Cu2CaNa2Si2Se6 (C2) by r2SCAN+rVV10 => net moment 0.00 μB per atom